4H-SiC (P63mc), F on C's site next to Si on C's site, 4H polytype, charge +1, on the C site with 4 Si at 1.89 Å by r2SCAN (remark: such values missed their lab check; the frozen core may make Si's shifts 10 to 20% too large) → initial-state Si 2p binding-energy shift from the perfect crystal (one atom 3.7 Å from the defect's centre) -0.20 eV, initial-state Si 2p binding-energy shift from the perfect crystal (one atom 4.1 Å from the defect's centre) 0.47 eV, initial-state Si 2p binding-energy shift from the perfect crystal (one atom 4.9 Å from the defect's centre) 0.57 eV